First-principles data

Formula	System	Theory	Remark	Result
F-adsorbed Pd(111) (θ = 11.4 F/nm², initially adsorbate-free surface)	reaction HF(g) → F(surface) + 1/2 H2(g), surface area of 0.79 nm² per cell	r2SCAN+rVV10	this method missed its lab check; a rebuilt layer, which a real surface needn't reach; its electronic state is in doubt; r2SCAN+rVV10's magnetism here may be an artefact	average ΔE of reaction over the coverage range from zero to the present coverage 0.53 eV
H-capped Ge(110) (H:Ge = 1:1 in the top layer) carrying 8.8 adsorbed O per nm²	reaction 1/2 O2(g) → O(surface), surface area of 1.36 nm² per cell	rev-vdW-DF2//r2SCAN+rVV10	r2SCAN+rVV10 missed its lab check on metals	average ΔE of reaction over the coverage range from zero to the present coverage -2.72 eV; interval-averaged reaction energy (coverage from 4.4/nm² to the current coverage) -2.69 eV
SrO-terminated, hydroxylated and reconstructed tetragonal SrTiO3(001) surface with two-Sr-bridging OH and lattice OH, after exchanging 5.0 OH per nm² for Cl	reaction OH(surface) + HCl(g) → Cl(surface) + H2O(g), surface area of 1.21 nm² per cell	HSE06//r2SCAN+rVV10	not checked against measurements; a rebuilt layer, which a real surface needn't reach	average ΔE of reaction over the coverage range from zero to the present coverage -0.82 eV; interval-averaged reaction energy (coverage from 3.3/nm² to the current coverage) -0.49 eV
initially bare Ru(10-10), after adsorbing 4.4 Cl per nm²	reaction HCl(g) → Cl(surface) + 1/2 H2(g), 0.92 nm² cell	r2SCAN+rVV10	this method missed its lab check; its electronic state is in doubt; r2SCAN+rVV10's magnetism here may be an artefact	average ΔE of reaction over the coverage range from zero to the present coverage -1.89 eV
mixed Br/F-terminated Si(100)-(2×1), made from the one-Br-per-dimer-atom surface by replacing 5.1 Br per nm² with F	reaction Br(surface) + HF(g) → F(surface) + HBr(g), surface area of 1.18 nm² per cell	RPA@PBEsol//r2SCAN+rVV10	r2SCAN+rVV10 missed its lab check on metals	average ΔE of reaction over the coverage range from zero to the present coverage -0.08 eV
N-adsorbed Rh(100) (θ = 3.5 N/nm², initially adsorbate-free surface)	reaction 1/2 N2(g) → N(surface), surface area of 1.15 nm² per cell	r2SCAN+rVV10	this method missed its lab check; its electronic state is in doubt	average ΔE of reaction over the coverage range from zero to the present coverage -0.71 eV; interval-averaged reaction energy (coverage from 0.9/nm² to the current coverage) -0.71 eV
initially bare m-WO3(001) at an oxygen replacement density of 0.9 nm⁻², with 2 F taking the place of each O	reaction O(surface) + 2 HF(g) → 2 F(surface) + H2O(g), surface area of 1.08 nm² per cell	RPBE//r2SCAN+rVV10	not checked against measurements	average ΔE of reaction over the coverage range from zero to the present coverage -0.39 eV
a-TiO2(001) (a = anatase), initially bare, with 7.0 O per nm² each replaced by 2 Cl	reaction O(surface) + Cl2(g) → 2 Cl(surface) + 1/2 O2(g), surface area of 1.28 nm² per cell	rev-vdW-DF2//r2SCAN+rVV10	not checked against measurements; a rebuilt layer, which a real surface needn't reach; the starting surface has a lower form	average ΔE of reaction over the coverage range from zero to the present coverage -0.15 eV
GaN(0001) (0.75 ML OH and 0.25 ML H2O filling the Ga top sites) + 1.9 HCl adsorbed per nm²	reaction HCl(g) → HCl(surface, split or whole), surface area of 1.05 nm² per cell	RPBE//r2SCAN+rVV10	not checked against measurements; a rebuilt layer, which a real surface needn't reach; the polar slab has an unscreened field; the starting surface has a lower form	average ΔE of reaction over the coverage range from zero to the present coverage -1.57 eV; interval-averaged reaction energy (coverage from 1.0/nm² to the current coverage) -2.26 eV
F-adsorbed Ir(100) (θ = 20.4 F/nm², initially adsorbate-free surface)	reaction 1/2 F2(g) → F(surface), surface area of 1.18 nm² per cell	RPBE//r2SCAN+rVV10	r2SCAN+rVV10 missed its lab check; a rebuilt layer, which a real surface needn't reach	average ΔE of reaction over the coverage range from zero to the present coverage -1.93 eV; interval-averaged reaction energy (coverage from 13.6/nm² to the current coverage) -1.43 eV
single-layer MoS2 with 8.6 adsorbed H atoms per nm²	reaction H(g) → H(surface), surface area of 1.40 nm² per cell	RPBE//r2SCAN+rVV10	not checked against measurements; a rebuilt layer, which a real surface needn't reach; its electronic state is in doubt	average ΔE of reaction over the coverage range from zero to the present coverage -1.31 eV
rearranged form of fluorinated wurtzite ZnO(10-10), with F, after replacing 2.2 O per nm² by 2 F each	reaction O(surface) + F2(g) → 2 F(surface) + 1/2 O2(g), 1.34 nm² cell	HSE06//r2SCAN+rVV10	not checked against measurements; a rebuilt layer, which a real surface needn't reach	average ΔE of reaction over the coverage range from zero to the present coverage -3.73 eV
Si–Co–Si-terminated CoSi2(111) dosed from the pristine state to 3.6 adsorbed S per nm²	reaction 1/2 S2(g) → S(surface), surface area of 1.10 nm² per cell	r2SCAN+rVV10	not checked against measurements; a rebuilt layer, which a real surface needn't reach	average ΔE of reaction over the coverage range from zero to the present coverage -2.11 eV; interval-averaged reaction energy (coverage from 0.9/nm² to the current coverage) -2.13 eV
β-Si3N4(0001) with 6.0 OH and 6.0 NH per nm², after replacing 4.0 OH per nm² by Br	reaction OH(surface) + HBr(g) → Br(surface) + H2O(g), 1.50 nm² cell	RPBE//r2SCAN+rVV10	not checked against measurements; the starting surface has a lower form	average ΔE of reaction over the coverage range from zero to the present coverage 0.35 eV; interval-averaged reaction energy (coverage from 2.0/nm² to the current coverage) 0.37 eV
S-adsorbed ZrN(100) (θ = 9.5 S/nm², initially adsorbate-free surface)	reaction 1/2 S2(g) → S(surface), surface area of 0.84 nm² per cell	RPBE//r2SCAN+rVV10	not checked against measurements; a rebuilt layer, which a real surface needn't reach; the slab may be too thin	average ΔE of reaction over the coverage range from zero to the present coverage -1.72 eV; interval-averaged reaction energy (coverage from 7.2/nm² to the current coverage) -1.09 eV
I-adsorbed Nb(110) (θ = 9.8 I/nm², initially adsorbate-free surface)	reaction HI(g) → I(surface) + 1/2 H2(g), surface area of 0.92 nm² per cell	rev-vdW-DF2//r2SCAN+rVV10	r2SCAN+rVV10 missed its lab check; a rebuilt layer, which a real surface needn't reach	average ΔE of reaction over the coverage range from zero to the present coverage -1.95 eV
F-adsorbed GaAs(110) (θ = 11.8 F/nm², initially adsorbate-free surface)	reaction 1/2 F2(g) → F(surface), surface area of 1.35 nm² per cell	rev-vdW-DF2//r2SCAN+rVV10	r2SCAN+rVV10 missed its lab check on metals; a rebuilt layer, which a real surface needn't reach	average ΔE of reaction over the coverage range from zero to the present coverage -3.29 eV; interval-averaged reaction energy (coverage from 8.9/nm² to the current coverage) -3.21 eV
rearranged form of bare monoclinic ZrO2(001), after replacing 0.9 O per nm² by 2 Br each	reaction O(surface) + 2 HBr(g) → 2 Br(surface) + H2O(g), 1.07 nm² cell	rev-vdW-DF2//r2SCAN+rVV10	not checked against measurements	average ΔE of reaction over the coverage range from zero to the present coverage -2.75 eV
O-adsorbed Au(111) (θ = 3.4 O/nm², initially adsorbate-free surface)	reaction O(g) → O(surface), surface area of 0.87 nm² per cell	rev-vdW-DF2//r2SCAN+rVV10	r2SCAN+rVV10 missed its lab check; a rebuilt layer, which a real surface needn't reach	average ΔE of reaction over the coverage range from zero to the present coverage -3.19 eV
O-adsorbed Ag(100) (θ = 6.0 O/nm², initially adsorbate-free surface)	reaction H2O(g) → O(surface) + H2(g), surface area of 1.33 nm² per cell	rev-vdW-DF2//r2SCAN+rVV10	r2SCAN+rVV10 missed its lab check	average ΔE of reaction over the coverage range from zero to the present coverage 1.77 eV
initially bare In0.5Ga0.5As(110), after adsorbing 16.5 Cl per nm²	reaction 1/2 Cl2(g) → Cl(surface), 1.46 nm² cell	r2SCAN+rVV10	this method missed its lab check on metals; a rebuilt layer, which a real surface needn't reach; the alloy is an ordered stand-in	average ΔE of reaction over the coverage range from zero to the present coverage -1.59 eV; interval-averaged reaction energy (coverage from 12.3/nm² to the current coverage) -1.34 eV
surface-hydroxylated hexagonal La2O3(0001) with a rearranged, OH-bearing structure, after replacement of 2.5 × 10¹⁴ OH/cm² with Br	reaction OH(surface) + 1/2 Br2(g) → Br(surface) + 1/2 O2(g) + 1/2 H2(g), surface area of 1.20 nm² per cell	r2SCAN+rVV10	not checked against measurements; a rebuilt layer, which a real surface needn't reach	average ΔE of reaction over the coverage range from zero to the present coverage 0.62 eV
initially bare rutile GeO2(110), after replacing 8.4 O per nm² by S	reaction O(surface) + 1/2 S2(g) → S(surface) + 1/2 O2(g), surface area of 1.07 nm² per cell	HSE06//r2SCAN+rVV10	not checked against measurements; a rebuilt layer, which a real surface needn't reach; sensitive to the slab's thickness	average ΔE of reaction over the coverage range from zero to the present coverage 1.79 eV
S-adsorbed TiN(100) (θ = 1.4 S/nm², initially adsorbate-free surface)	reaction H2S(g) → S(surface) + H2(g), surface area of 0.71 nm² per cell	RPBE//r2SCAN+rVV10	not checked against measurements; a rebuilt layer, which a real surface needn't reach	average ΔE of reaction over the coverage range from zero to the present coverage -0.55 eV